DFT results

ordered MoS0.5Te1.5 (C2/m), freestanding sheet, 1 layer by DFT-LDA (remark: doubtful) => electron affinity 4.41 eV
Sr2CN2F2 (P-3m1), (11-20) surface, 8.0 Å film by r2SCAN+D4 => electron affinity 0.85 eV
AuCoS2 (P2/c), (010) surface, 16.6 Å film by HSEsol => electron affinity 4.78 eV
ordered YAs0.5Sb0.5 (P63/mmc), (11-20) surface, 4.2 Å film by DFT (PBEsol) => electron affinity 4.00 eV
Mg2AgAlSe4 (I-42m), (100) surface, 5.9 Å film by DFT (r2SCAN) => electron affinity 4.28 eV
YCuS2 (P212121), (001) surface, 12.4 Å film by DFT-LDA => electron affinity 4.57 eV
CuZnGaSe3 (Cm), (010) surface, 5.9 Å film by DFT (PBEsol) => electron affinity 4.33 eV
BaH4O2Br2 (C2/c), (001) surface, 3.8 Å film by DFT (r2SCAN) => electron affinity 1.57 eV
Li2O (P42/mnm), (101) surface, 12.4 Å film by hybrid DFT (HSE06) => electron affinity 0.82 eV
Cs2Zn2STe2 (C2/m), (110) surface, 12.4 Å film by MS0 => electron affinity 1.43 eV
ordered Hg0.5Zn0.5Te (Pmn21), (100) surface, 4.4 Å film by HISS+SOC => electron affinity 3.23 eV
RbK2P (Fm-3m), (110) surface, 11.2 Å film by DFT (r2SCAN) => electron affinity 1.85 eV
Sr2ZnPAs (Cmc21), (100) surface, 6.3 Å film by DFT (PBEsol) => electron affinity 3.33 eV
Pb2SnSTe2 (P-3m1), (11-20) surface, 8.8 Å film by DFT (PBEsol) => electron affinity 3.84 eV
Ca2CdSb2 (Pnma), (001) surface, 8.7 Å film by DFT (PBEsol) => electron affinity 2.93 eV
HfSnGe2O8 (Cmmm), (100) surface, 9.7 Å film by vdW-DF3-opt2 => electron affinity 7.09 eV